α-cristobalite SiO2(101) with 4.9 single silanols per nm², band of the O-H stretch of hydrogen-bonded OH bonded to Si (the higher in wavenumber of 2 such; one mode per cell) at the reacting site after the step Mg-O-H* + Hf(NMe2)4 → Mg-O-Hf(NMe2)3* + HNMe2 (earlier: MgCp2 binds at O-H and loses Cp as CpH, then H2O replaces the grafted group's Cp with OH, releasing CpH), 1.6 nm² cell / PBEsol (remark: such values missed their lab check in r2SCAN+rVV10; the product may have lower forms) / harm. freq. 3372 cm-1
β-Si3N4(0001) with NH2 and NH coverages of 6.0 and 6.0 nm⁻², band of the antisymmetric N-H stretch of weakly hydrogen-bonded NH2 bonded to Si (2 modes per cell) at the reacting site after the step Ru(dmbd)(CO)3 → Ru(dmbd)(CO)2* + CO (dmbd = 2,3-dimethylbutadiene), computational cell 1.5 nm² in area / r2SCAN+rVV10 (remark: such values missed their lab check in r2SCAN+rVV10; the product may have lower forms) / intensity-weighted average harmonic wavenumber 3626 cm-1 / harmonic wavenumber with deuterium substituted for hydrogen 2674 cm-1